{"compound": "Zr₂Mo₂C₃", "space_group": "P1̄", "system": "Cl_C (next to 3 Mo and 3 Zr), 1 of 15 replaced", "method": "r2SCAN", "energy of substitution [eV]": 2.52}
{"compound": "Nb₅V", "space_group": "C2/m", "method": "PBEsol", "lattice parameter a [Å]": 4.593, "b lattice parameter [Å]": 13.59, "c-axis lattice parameter [Å]": 3.230}